Computed values

crystal, space group, system, method, remark, result
amorphous SiO2 with 2.1 OSiMe3 and 2.1 OH per nm², -, "etch step (*O)3Si(OH) + HF(g) + H2O(g) → (*O)2SiF(OH) + *OH + H2O(g) (HF breaking the Si-O back bond, with H2O as the proton's relay), at the Si that starts bonded to O at 1.60, O at 1.61, O at 1.62 and O at 1.65 Å, whose 1.61 Å bond breaks, 1.45 nm² cell", HSE06-D3(BJ)//r2SCAN+rVV10 with a ωB97M-V cluster correction, not checked against measurements; a better way to the gas may need less; one patch of a glass that a learned potential made; one site of one small amorphous model; the product is barely a minimum, energy required to desorb the volatile reaction product 0.39 eV
monoclinic HfO2, P21/c, "Si on Hf's site next to a vacancy of O, on the O site with 3 Hf neighbours at a mean 2.08 Å, net spin 1 μB at charge +1 and 0 μB at charge 0, in a metastable form at charge 0", r²SCAN, one charge is never the lowest (negative U); this method missed its lab check, (+1/0) defect level above the top of the valence band 3.76 eV; (+1/0) defect level below the bottom of the conduction band 0.83 eV
bare Si(100) with tilted surface dimers in a p(2×2) arrangement, -, "etch step COF2(g) → COF (on 2 Si) + F (on 1 Si) (COF2 breaking its C-F bond), 1.18 nm^2 surface supercell", RPBE//r2SCAN+rVV10, not checked against measurements; the path starts from an adduct; the saddle covers only a later part of the step; the saddle covers only part of the step, activation barrier in the reverse direction 1.98 eV